Simulation summary

1. KNaLiP (potassium sodium lithium phosphide) in R3m, #160: PBEsol density 1.607 g/cm³, mean distance to the nearest neighbour 2.829 Å, lattice constant a 4.565 Å, lattice constant c 17.18 Å, mean distance from the P site to its 6 nearest neighbours 2.736 Å
2. SnNbAsO6 in P312: r2SCAN density 5.985 g/cm³, mean distance to the nearest neighbour 2.017 Å, lattice constant a 5.241 Å, lattice constant c 4.462 Å, mean distance from the Nb site to its 6 nearest neighbours 1.992 Å
3. ordered PtSe0.5S1.5 in P-3m1, #164: r²SCAN+D3(BJ) density 8.112 g/cm³, mean distance to the nearest neighbour 2.406 Å, lattice constant a 7.177 Å, lattice constant c 5.188 Å, mean distance from S to its 3 nearest neighbours 2.389 Å, mean distance from Se to its 3 nearest neighbours 2.506 Å
4. Pb3Si5 (lead silicide) in Cm, #8: r2SCAN density 5.883 g/cm³, mean distance to the nearest neighbour 2.475 Å, lattice constant a 14.06 Å, lattice constant b 4.217 Å, lattice constant c 7.352 Å, β of the conventional cell 99.22 °
5. Sn2CSi5 in P-42m, #111: r2SCAN density 3.996 g/cm³, mean distance to the nearest neighbour 2.202 Å, lattice constant a 5.388 Å, lattice constant c 5.580 Å, mean distance from the C site to its 4 nearest neighbours 2.027 Å
6. La2InFeO6 (lanthanum indium iron oxide) in R-3, #148: r2SCAN (remark: not the ground state) density 6.890 g/cm³, mean distance to the nearest neighbour 2.100 Å, lattice constant a 5.759 Å, lattice constant c 13.71 Å, mean distance from the In site to its 6 nearest neighbours 2.145 Å
7. BaBiAsB2O7 in R3, #146: r2SCAN density 5.669 g/cm³, mean distance to the nearest neighbour 1.644 Å, lattice constant a 5.015 Å, lattice constant c 22.39 Å, mean distance from As to its 3 nearest neighbours 1.780 Å, mean distance from Bi to its 3 nearest neighbours 2.068 Å
8. LaPt2Mg2 intermetallic in P4/mmm, #123: r2SCAN density 9.029 g/cm³, mean distance to the nearest neighbour 2.788 Å, lattice constant a 4.250 Å, lattice constant c 5.882 Å, mean distance from the Mg site to its 4 nearest neighbours 2.662 Å